Computed values

According to EAM (force field), Fe6CoAl [P4/mmm] has a shear modulus (VRH average) of 75.52 GPa, a Young's modulus (Voigt–Reuss–Hill average) of 196.6 GPa, an elastic stiffness constant C11 of 292.5 GPa, an elastic stiffness constant C12 of 74.52 GPa, an elastic stiffness constant C13 of 133.8 GPa and an elastic stiffness constant C33 of 215.6 GPa. At the DFT (PBEsol) level, K2InGaSb2 [Cm] shows a shear modulus (VRH average) of 8.74 GPa, a Young's modulus (Voigt–Reuss–Hill average) of 23.22 GPa, a Hill-averaged Poisson ratio of 0.329, an isotropic aggregate VP of 2.867 km s⁻¹, a S-wave velocity of the polycrystalline material of 1.447 km s⁻¹ and a Debye characteristic temperature from elastic data of 149.7 K. At the PET-MAD-S 1.6 (machine-learned potential) level, Ba2Ca2Hg4BiSb3 [Cm] shows a shear modulus (VRH average) of 11.92 GPa, a Young's modulus (Voigt–Reuss–Hill average) of 31.88 GPa, a Hill-averaged Poisson ratio of 0.338, an isotropic aggregate VP of 2.525 km s⁻¹, a S-wave velocity of the polycrystalline material of 1.250 km s⁻¹ and a Debye characteristic temperature from elastic data of 132.4 K. According to PET-OMat-S (machine-learned potential), Au6Cu2Zn [Fmmm] has a shear modulus (VRH average) of 20.42 GPa, a Young's modulus (Voigt–Reuss–Hill average) of 58.17 GPa, a Hill-averaged Poisson ratio of 0.424, an isotropic aggregate VP of 3.149 km s⁻¹, a S-wave velocity of the polycrystalline material of 1.142 km s⁻¹ and a Debye characteristic temperature from elastic data of 152.6 K. At the DFT (PBEsol) level, CsZnF3 [Pm-3m] shows a shear modulus (VRH average) of 35.65 GPa, a Young's modulus (Voigt–Reuss–Hill average) of 92.58 GPa, a highest Γ-point phonon frequency of the simulation cell of 386.9 cm^-1, a Hill-averaged Poisson ratio of 0.298, an isotropic aggregate VP of 4.660 km s⁻¹ and a S-wave velocity of the polycrystalline material of 2.498 km s⁻¹. According to MACE-MPA-0 (machine-learned potential), Sc4HfNi5 [P4/mmm] has a shear modulus (VRH average) of 45.72 GPa, a Young's modulus (Voigt–Reuss–Hill average) of 120.4 GPa, an elastic stiffness constant C11 of 182.4 GPa, an elastic stiffness constant C12 of 75.52 GPa, an elastic stiffness constant C13 of 73.25 GPa and an elastic stiffness constant C33 of 175.8 GPa. According to PET-OMat-S (machine-learned potential), Ba3W2O9 [R-3m] has a shear modulus (VRH average) of 54.97 GPa, a Young's modulus (Voigt–Reuss–Hill average) of 138.1 GPa, an elastic stiffness constant C11 of 199.5 GPa, an elastic stiffness constant C12 of 62.31 GPa, an elastic stiffness constant C13 of 50.32 GPa and an elastic stiffness constant C33 of 139.7 GPa. According to MACE-MPA-0 (machine-learned potential), Ta6TiV3Ag2 [I4mm] (remark: doubtful: it relaxed to a cell whose proportions differ from the given one's by over 8%) has a shear modulus (VRH average) of 31.76 GPa, a Young's modulus (Voigt–Reuss–Hill average) of 88.53 GPa, an elastic stiffness constant C11 of 184.1 GPa, an elastic stiffness constant C12 of 118.0 GPa, an elastic stiffness constant C13 of 128.7 GPa and an elastic stiffness constant C33 of 143.1 GPa.